r²SCAN+rVV10 predicts that K2PuSnS4 [P2/m] has a theoretical electronic band gap of 0.3 eV.
r²SCAN+rVV10 predicts that Rb2NaEuBr6 [Fm-3m] has a theoretical electronic band gap of 0.2 eV.
hybrid DFT (HSE06) predicts that Li2InAlF6 [Imm2] has a theoretical electronic band gap of 5.1 eV.
hybrid DFT (HSE06) predicts that LiCa2CoN2 [P42/mnm] has a theoretical electronic band gap of 2.1 eV.
DFT (r2SCAN) predicts that Fe2CoPd5 [Pbam] has a theoretical electronic band gap of 0.0 eV.
hybrid DFT (HSE06) predicts that RaZn2Si2O7 [Cmcm] has a theoretical electronic band gap of 5.0 eV.
hybrid DFT (HSE06) gives Li3Sr2C6O6N6F [P63/m] a theoretical electronic band gap of 5.5 eV.
hybrid DFT (HSE06) predicts that LiAsTeO6 [P-31c] has a theoretical electronic band gap of 4.7 eV.
hybrid DFT (HSE06) predicts that Ba3PuTi2O9 [P-3m1] has a theoretical electronic band gap of 3.2 eV.
hybrid DFT (HSE06) gives Ni4Pd2O9 [P-3c1] a theoretical electronic band gap of 0.0 eV.
hybrid DFT (HSE06) predicts that Tl3Ce2PrS6 [C2/m] (remark: 4f levels left out) has a theoretical electronic band gap of 2.4 eV.
hybrid DFT (HSE06) predicts that Li2AlH5 [Cmcm] has a theoretical electronic band gap of 4.1 eV.